Within DFT-r2SCAN, MgZnO$_{2}$:Ta (space group Pmc2₁) with Ta substituting 6.25% of Mg, [Ta_Mg] = 1.3×10²¹ cm⁻³ (ordered alloy, periodic array of neutral dopants, at the undoped r2SCAN lattice, site symmetry 1, no spin-orbit coupling) (remark: the same calculation in HSE06 missed its lab check; another form is close in energy, and other methods may prefer it) is found to have an a-axis optical effective mass of the pure host with the Fermi level rigidly shifted to give the same electron density of 0.496 m₀, an electron optical effective mass along b from the rigid bands of the pristine host at equal carrier density of 0.516 m₀ and a Drude effective mass in the c direction of the dopant-free host with the same number of electrons in rigid bands of 0.505 m₀. MgZnO$_{2}$:Nb (space group Pmc2₁) with Nb substituting 6.25% of Zn, [Nb_Zn] = 1.3×10²¹ cm⁻³ (ordered alloy, periodic array of neutral dopants, at the undoped r2SCAN lattice, no spin-orbit coupling) was studied in LAK on r2SCAN geometries (remark: the same calculation in HSE06 missed its lab check), where its a-axis optical effective mass of the pure host with the Fermi level rigidly shifted to give the same electron density equals 0.496 m₀, its electron optical effective mass along b from the rigid bands of the pristine host at equal carrier density equals 0.514 m₀ and its Drude effective mass in the c direction of the dopant-free host with the same number of electrons in rigid bands equals 0.505 m₀.